trigonal InGaN2 (space group P3m1, no. 156) (+1% biaxial strain in the (0001) plane) was studied in PET-OMat-S (machine-learned potential), where its lowest optical-branch frequency at the BZ center (negative for an imaginary mode) equals 112.4 cm^-1.
orthorhombic AlInSb2 (space group Ima2, no. 46) was studied in SCAN (remark: doubtful: it includes the strain energy of another functional's geometry), where its E_f equals -0.18 eV per atom.
Within SevenNet-l3i5 (machine-learned potential), tetragonal CsPbIF2 (space group P4/mmm, no. 123) (remark: without LO-TO splitting) is found to have a top zone-centre optical mode of 102 cm^-1.
Within PBE, monoclinic HfZr3O8 (space group Pm, no. 6) is found to have a calculated direct band gap of 4.300 eV.